VAl (P-6m2, no. 187)
functional: r²SCAN
density of states within about 0.2 eV of the Fermi level: 0.568 states/eV per atom
mean Fermi velocity: 3.987 10⁵ m/s

PtPdGeSi (Pm), +2% biaxial strain in the (010) plane
functional: PBEsol
density of states within about 0.2 eV of the Fermi level: 0.265 states/eV per atom
energy relative to the unstrained cell: 5.926 meV/atom
mean in-plane stress, positive in tension: 2.606 GPa

SrPbGe2O6 (P4/mmm, no. 123), +2.25% uniaxial strain along [001]
functional: PBEsol
density of states within about 0.2 eV of the Fermi level: 0.014 states/eV per atom
energy relative to the unstrained cell: 3.687 meV/atom
uniaxial stress, positive in tension: 4.735 GPa

Hf2CSi (R-3m)
functional: PBE
remark: doubtful: the k-mesh, or the interpolation on it, may be too coarse
density of states within about 0.2 eV of the Fermi level: 0.362 states/eV per atom
mean Fermi velocity: 5.801 10⁵ m/s